DFT results

r²SCAN run on rhombohedral Ga₃AlO₆ (space group R-3, #148) finished: Frohlich binding (hole) = 325 meV, Frohlich binding (electron) = 111 meV
r²SCAN run on cubic Ba₂ZnMoO₆ (space group Fm-3m, #225), temperature: 300 K finished: lattice thermal conductivity = 4.2 W/(m K), isotopically pure lattice thermal conductivity = 4.2 W/(m K), lattice thermal conductivity in 100 nm grains = 3.3 W/(m K), lattice thermal diffusivity = 1.6 mm²/s, isochoric heat capacity = 2.55 MJ/(m³ K), heat capacity weighted anharmonic linewidth percent of frequency = 2.7
r2SCAN+SOC run on tetragonal AgMg₂InTe₄ (space group I-42m, #121) finished: undoped Seebeck coefficient (900 K) = -450 μV/K
r2SCAN+U run on La2CoTiO6 (space group P21/c), at 300 K finished: frequency below which heat is carried in 100 nm grains (50%) = 64 cm-1, frequency below which heat is carried in 100 nm grains (90%) = 223 cm-1
r²SCAN run on Ga5As3S3 (space group Pmm2) finished: vibrational free energy (50 K) = 37 meV/atom, vibrational free energy (100 K) = 33 meV/atom, vibrational free energy (200 K) = 16 meV/atom, vibrational free energy (298 K) = -11 meV/atom, vibrational free energy (600 K) = -137 meV/atom, vibrational free energy (1000 K) = -362 meV/atom
r²SCAN run on tetragonal La₂Ti₂O₅S₂ (space group I4/mmm, #139) (remark: has imaginary modes) finished: most imaginary phonon frequency = -91 cm-1, highest phonon frequency = 1025 cm-1, highest longitudinal phonon frequency at gamma = 1025 cm-1
r2SCAN and r2SCAN+rVV10 run on BaCdSbF (space group P4/nmm) finished: highest polar longitudinal frequency = 309 cm-1
r2SCAN+U run on olivine magnesium manganese silicate, temperature: 300 K finished: frequency below which heat is carried (50%) = 86 cm-1, frequency below which heat is carried (90%) = 233 cm-1
r²SCAN run on orthorhombic EuMgF₄ (space group Cmcm, #63) (remark: has imaginary modes) finished: most imaginary phonon frequency = -111 cm-1, highest phonon frequency = 651 cm-1, highest longitudinal phonon frequency at gamma = 651 cm-1
r2SCAN+rVV10 and r2SCAN run on GaPSe2S2 (space group P222) finished: strongest infrared line = 264 cm-1, strongest infrared line's intensity = 289 km/mol, total infrared intensity = 1491 km/mol, highest polar longitudinal frequency = 562 cm-1
r²SCAN run on tetragonal YScO₂S (space group P4mm, #99) finished: mean phonon frequency (Y) = 172 cm-1, mean phonon frequency (Sc) = 299 cm-1, mean phonon frequency (O) = 442 cm-1, mean phonon frequency (S) = 206 cm-1
r2SCAN+SOC run on hexagonal TlMo₃Te₃ (space group P6₃/m, #176) (remark: The undoped crystal's own electrons and holes change the coefficient by 10 μV/K or more up to 10²⁰ per cm³ at 300 K, up to 10²⁰ at 600 K and up to 10²⁰ at 900 K, and the second set's often at heavier doping and lower temperature too. Those values, of which some even have their sign reversed, hang on the overlap, and on giving electrons and holes the same relaxation time. r2SCAN can close a real gap. HSE06 gives these bands no gap) finished: undoped conductivity over relaxation time (300 K) = 42 ×10¹⁸ per Ω m s, undoped conductivity over relaxation time (600 K) = 45 ×10¹⁸ per Ω m s, undoped conductivity over relaxation time (900 K) = 46 ×10¹⁸ per Ω m s